Simulation summary

Calculations on a Zn atom (bonded to 4 O at 1.90 to 2.16 Å) in amorphous indium-zinc oxide (1:5 In:Zn) (melt-quench model no. 3, without defects) with r2SCAN with semicore states (remark: such values missed their lab check; a learned potential made the glass) yield a ⁶⁷Zn NQCC (C_Q) of 26.4 MHz.

Calculations on the gas-phase reaction WCl5 + SiH3OH → W(OSiH3)Cl4 + HCl (second reactant: a molecular model of a lone silanol, in its smallest model; surface modeled: silica) with PBE0-D3(BJ)//ωB97X-D3(BJ) (remark: not checked against measurements; strong spin-orbit coupling is left out) yield an enthalpy change from reactants to products at 298 K of -36.8 kJ/mol.

Calculations on the product complex of the gas-phase protolysis Rh(CH2CHCHCH2)Cp + CH3OH → Rh(CH2CHCHCH2)(CH3O) + CpH (spin-zero state) with ωB97X-D3(BJ) yield a H-C bond distance (bond that forms during the reaction) of 1.10 Å and a bond order (Mayer) of the H–C bond formed on going from reactants to products of 0.93.

Calculations on In on Si's site next to Se on Si's site in diamond cubic Si (space group Fd-3m) (charge 0, spin 1/2, about C3v symmetry, nucleus: Si with 4 Si at 2.35 to 2.36 Å, 5.82 Å from the atom with the most spin, mean of 3 alike) with DFT-HSE06 (remark: probably depends on the cell's size; the isotropic part lacks core polarization) yield a ²⁹Si HFC Axx (principal value of smallest magnitude) of -16.4 MHz, an intermediate-magnitude principal value of the ²⁹Si hyperfine tensor of -16.5 MHz and a ²⁹Si principal hyperfine coupling constant of largest magnitude of -17.3 MHz.

With optB88-vdW on rev-vdW-DF2 geometries, we obtain for an ordered monolayer of the sulfonic acid C8H18O3S (R-SO3H → RSO3* + ½ H2, R = octyl) on clean TiN(100) surface (coverage 3.74 molecules nm⁻², 1 per surface cell) (remark: this kind of calculation missed its lab check; such changes were mostly too negative; noisy by about 0.05 eV) a ΔWF upon coating of 1.12 eV.

With HSE06 ΔSCF on r2SCAN+rVV10 geometries, we obtain for a Si atom (in a molecule with no bond to the surface; bonded to H and 3 N) of intact adsorbed SiH(NMe2)3 on surface-hydroxylated (0001) α-Al2O3 (areal density of bridging OH = 15.3 nm⁻²) (coverage 0.73 × 10¹⁴ cm⁻²) (remark: not checked against measurements) a ΔEB(Si 2p3/2) vs. gas-phase SiH(NMe2)3 Si bonded to H and 3 N of -0.83 eV.

With r2SCAN ΔSCF, we obtain for an In atom (with a share of the trapped electrons; neighbours O at 2.12, 2.23, 2.33, 2.47 and 2.53 Å; nearest metal In at 3.02 Å; 4.18 Å from the defect) at interstitial H (charge -1; as a hydroxyl; nearest metals Zn at 2.4 Å, Zn at 2.5 Å, Ga at 2.9 Å, Ga at 3.2 Å and In at 3.3 Å) in amorphous In-Ga-Zn oxide (In:Ga:Zn = 3:1:2) (remark: not checked against measurements; a learned potential made the glass; it may ionize in a larger cell; metals trap two of the electrons, and in HSE06 such forms are almost never as stable as charge +1; includes a lasting rearrangement of the glass; without the cell's charged background, about 0.2 eV higher per unit of positive charge) a XPS chemical shift ΔEb of the In 3d level relative to its mean in the defect-free film of -0.75 eV.

With DFT-PBEsol, we obtain for the band of the bend of SiH bonded to two Ge and Si (4 modes per cell) at the reacting site before the step Si-H* + Hf(NMe2)4 → Si-Hf(NMe2)3* + HNMe2 on Si0.5Ge0.5(100)-(2×1), with one H on each dimer atom (1.2 nm² cell) (remark: not checked against measurements; one random arrangement of the alloy) an absolute IR intensity A per cell (E-field perpendicular to the surface) of 0.4 km/mol.

Calculations on an unsupported 2.28-nm-thick nanosheet with (112) faces, made of Al3Ti (space group I4/mmm) (D0₂₂ (tI8) phase, 10-atomic-layer film, temperature 300 K, current flowing along [11-1]) with DFT-r2SCAN (remark: not checked against measurements; magnetic here, unlike the bulk, perhaps spuriously; functionals differ widely on its moments) yield a width-normalised Sharvin conductance GSh/W of 10.1 G₀/nm, a ballistic conductance per unit cross-sectional area of 0.342 ×10¹⁵ S/m², a bulk-normalized ballistic conductance per area of 0.663, a ratio of electrical conductivity to that of the bulk for a common constant relaxation time of 0.428 and a majority-spin fraction of the ballistic conductance of 48 %.

Calculations on a top Sn atom (originally bonded to 6 F) carrying 4 I (the surface has 4 F fewer) on SnF4(001) (1.65 nm² cell) with r2SCAN+rVV10 (remark: a state may be metastable) yield a Bader net atomic charge (NAC) of Sn of 1.62 e, a summed ligand Bader charge of -0.84 e, a displacement of the Sn atom toward the vacuum of 1.96 Å, a shortest bond distance from the Sn atom to the surface of 2.16 Å and a number of surface bonds retained by the Sn atom of 2.

With PBEsol on HSE06 geometries, we obtain for Ba on Hf's site next to N on O's site in monoclinic HfO2 (space group P21/c) (charge +2, spin 1/2, on the O site with 3 Hf at a mean 2.08 Å, about C1 symmetry, nucleus: Hf with 6 O at 2.00 to 2.22 Å, 3.26 Å from the atom with the most spin) (remark: the isotropic part lacks core polarization) an A_iso(¹⁷⁷Hf) of 5.53 MHz and a ¹⁷⁷Hf anisotropic hyperfine parameter b (A∥ = a + 2b) of 1.49 MHz.

Calculations on Si on Hf's site in HfZrO4 (space group Pc) (net spin 0 μB at charge 0 and 1 μB at charge -1, in a metastable form at charge 0) with DFT-HSE06 (remark: from an extrapolated curve; such barriers missed their lab check, and real ones can be far lower) yield a classical electron capture barrier at charge 0 from the configuration coordinate diagram of 0.21 eV and a Marcus electron-capture barrier, q = 0 of 0.16 eV.